First-principles data

AuNaC₂ (space group P4/mmm) by HSE06 → K0 47 GPa
(001)-oriented VSr₂N₃ surface (space group C2/c), 12.2 Å thick film by HISS+SOC → conduction band minimum below the vacuum level 1.5 eV
(101̄0)-oriented CuMg₅ surface (space group P6̄2m), 9.2 Å thick film by r2SCAN → average nearest-neighbor distance 2.926 Å, distance between the top and bottom atomic planes of the slab 7.612 Å, minimum atomic pair distance r_min 2.893 Å
Ni₂Hf₄AsP (space group P1̄) by r2SCAN → D(E) averaged from about 0.4 eV below to about 0.4 eV above EF 0.577 states/eV per atom, enthalpy of mixing ΔH_mix from the P21/m end members Hf₂NiP and Hf₂NiAs 3.133 meV atom⁻¹
SrCaRuCuO6 (space group R3) by TM (remark: doubtful: the cell isn't fully relaxed) → highest spin magnetic moment among all atomic sites 1.494 μB
Cu3Nb2O8 (space group P-1), Ge substituting for Nb, 1 in 4 by HSE06 (remark: not the ground state) → D(E) averaged from about 0.4 eV below to about 0.4 eV above EF 0.028 states/eV per atom, spin polarization near EF 96.74 %, total spin magnetic moment of the cell 5 μB, highest spin magnetic moment among all atomic sites 0.760 μB
Al4SeS3Te2 (space group Cm) by B1WC → enthalpy of mixing ΔH_mix from the I41md end members Al₂Se₂Te and Al₂S₂Te 0.833 meV atom⁻¹
PbSnLa₂O₂ (space group P4mm) by r2SCAN → volume 24 Å^3/atom